DFT results

Compound; Space group; System; Functional; Remark; Result
theta-Al₂O₃; -; hafnium-for-aluminum substitution (HfAl), Al site, CN = 6 (O), d_avg = 1.93 Å, M = 0 μB (q = +1), 1 μB (q = 0); HSE06; "from an extrapolated curve; such barriers missed their lab check, and real ones can be far lower"; "ΔE_b for electron capture, q = +1 (classical, from potential energy curves along the configuration coordinate) 0.04 eV; Marcus activation energy for electron capture by the defect in charge state +1 0.06 eV"
wurtzite AlN; -; germanium–vacancy complex (GeAl–VN), M_tot = 1 μ_B at q = +1, M_tot = 0 μ_B at q = 0; r2SCAN; such barriers missed their lab check, and real ones can be far lower; "ΔE_b for electron capture, q = +1 (classical, from potential energy curves along the configuration coordinate) 0.49 eV; Marcus activation energy for electron capture by the defect in charge state +1 0.47 eV; classical hole-capture energy barrier from the crossing of the configuration-coordinate curves, initial charge 0 1.78 eV; Marcus barrier height for hole trapping at the defect with charge 0 1.38 eV"
rutile (O₂Ti); -; technetium-for-titanium substitution (TcTi), M_tot = 2 μ_B at q = +1, M_tot = 3 μ_B at q = 0; HISS; "the carrier changes its orbital on the way; depends on the cell's size; such barriers missed their lab check, and real ones can be far lower"; "ΔE_b for electron capture, q = +1 (classical, from potential energy curves along the configuration coordinate) 0.43 eV; Marcus activation energy for electron capture by the defect in charge state +1 0.53 eV"
hexagonal GaN; -; germanium–vacancy complex (GeGa–VGa), M_tot = 2 μ_B at q = 0, M_tot = 1 μ_B at q = -1; DD-r2SCAN; "the carrier changes its orbital on the way; from an extrapolated curve; such barriers missed their lab check, and real ones can be far lower"; "ΔE_b for electron capture, q = 0 (classical, from potential energy curves along the configuration coordinate) 0.64 eV; classical hole-capture energy barrier from the crossing of the configuration-coordinate curves, initial charge -1 0.63 eV"
β-Ga₂O₃; C2/m, #12; aluminum–vacancy complex (AlGa–VO), with the Ga site 6-coordinated by O (⟨d⟩ = 2.00 Å) and the O site 4-coordinated by Ga (⟨d⟩ = 2.01 Å), net spin moment 0 μ_B at q = +2, 1 μ_B at q = +1, q = +1 metastable; HISS; "one charge is never the lowest (negative U); it has rearranged away from the named sites; the pair isn't bound at some charges; from an extrapolated curve; such barriers missed their lab check, and real ones can be far lower"; "ΔE_b for electron capture, q = +2 (classical, from potential energy curves along the configuration coordinate) 0.03 eV; Marcus activation energy for electron capture by the defect in charge state +2 0.05 eV"
3C-SiC; F-43m; Sc on Si's site, net spin 0 μB at charge +1 and 1 μB at charge 0; r2SCAN; "the spin is unsure; may be a broken-symmetry spin state; one charge would lose its carrier to a band; such barriers missed their lab check, and real ones can be far lower"; classical hole-capture energy barrier from the crossing of the configuration-coordinate curves, initial charge 0 0.18 eV
wurtzite ZnO; P63mc; As on O's site, net spin 0 μB at charge +3 and 1 μB at charge +2; HSE06; "it has rearranged away from the named sites; the same atoms are lower as another defect; a lower electronic state was found; one charge is never the lowest (negative U); one vibration describes it poorly; from an extrapolated curve; such barriers missed their lab check, and real ones can be far lower"; "ΔE_b for electron capture, q = +3 (classical, from potential energy curves along the configuration coordinate) 0.17 eV; Marcus activation energy for electron capture by the defect in charge state +3 0.05 eV; Marcus barrier height for hole trapping at the defect with charge +2 0.04 eV"
InGaZnO4; P2/m; Li on Zn's site next to Li on Zn's site, with its cations ordered, net spin 0 μB at charge 0 and 1 μB at charge -1, in a metastable form at charge -1; DD-r2SCAN; "one vibration describes it poorly; from an extrapolated curve; such barriers missed their lab check, and real ones can be far lower"; ΔE_b for electron capture, q = 0 (classical, from potential energy curves along the configuration coordinate) 0.39 eV
HfZrO4; Pc; vacancy of O next to a vacancy of Zr, on the O site with 2 Hf + 1 Zr neighbours at a mean 2.11 Å, net spin 1 μB at charge +1 and 0 μB at charge 0, in a metastable form at charge 0; DD-r2SCAN; "the host also self-traps holes; from an extrapolated curve; such barriers missed their lab check, and real ones can be far lower"; classical hole-capture energy barrier from the crossing of the configuration-coordinate curves, initial charge 0 0.02 eV
cubic O₃Y₂; Ia3̄, #206; nickel-for-yttrium substitution (NiY), Y site, CN = 6 (O), d_avg = 2.28 Å, M = 0 μB (q = +1), 1 μB (q = 0); HSE06; "a lower electronic state was found; the host also self-traps holes; such barriers missed their lab check, and real ones can be far lower"; "classical hole-capture energy barrier from the crossing of the configuration-coordinate curves, initial charge 0 0.02 eV; Marcus barrier height for hole trapping at the defect with charge 0 0.02 eV"
rutile O₂Sn; P4₂/mnm, #136; carbon-for-oxygen substitution (CO), spin magnetic moments of 1 and 0 μB in charge states +5 and +4, respectively, metastable in charge state +5; HISS; "it has rearranged away from the named sites; one charge is never the lowest (negative U); the same atoms are lower as another defect; a lower electronic state was found; an unsure charge correction; such barriers missed their lab check, and real ones can be far lower"; "classical hole-capture energy barrier from the crossing of the configuration-coordinate curves, initial charge +4 0.07 eV; Marcus barrier height for hole trapping at the defect with charge +4 0.03 eV"
β-N₄Si₃; P6₃/m, #176; germanium–phosphorus complex (GeSi–PSi), spin magnetic moments of 0 and 1 μB in charge states -1 and -2, respectively, metastable in charge state -2; DD-r2SCAN; "it has rearranged away from the named sites; one charge is never the lowest (negative U); such barriers missed their lab check, and real ones can be far lower"; "ΔE_b for electron capture, q = -1 (classical, from potential energy curves along the configuration coordinate) 0.04 eV; Marcus activation energy for electron capture by the defect in charge state -1 0.05 eV"
A-La₂O₃; -; chromium-for-lanthanum substitution (CrLa), spin magnetic moments of 4 and 5 μB in charge states -1 and -2, respectively, metastable in charge state -1; r2SCAN; "one charge is never the lowest (negative U); the spin is unsure; the host also self-traps holes; from an extrapolated curve; such barriers missed their lab check, and real ones can be far lower"; classical hole-capture energy barrier from the crossing of the configuration-coordinate curves, initial charge -2 1.74 eV
monoclinic HfO₂; -; magnesium–titanium complex (MgHf–TiHf), M_tot = 0 μ_B at q = -2, M_tot = 1 μ_B at q = -3; HSE06; "the pair isn't bound at some charges; such barriers missed their lab check, and real ones can be far lower"; "ΔE_b for electron capture, q = -2 (classical, from potential energy curves along the configuration coordinate) 0.02 eV; Marcus activation energy for electron capture by the defect in charge state -2 0.02 eV"